Cl diffusion in fcc Cu along the Σ3 (112) symmetric tilt grain boundary with tilt axis [1-10]
functional: RPBE
remark: the same calculation in r2SCAN missed its lab check; may depend on the cell's width
Cl_Cu–V_Cu pair migration barrier along [1-10]: 0.70 eV